| Formula | Space group | Case | Functional | Hole mass (harmonic mean over directions) [m_e] |
|---|---|---|---|---|
| K2HF | P4/mmm | +3% biaxial strain in the (110) plane | PBE | 1.311 |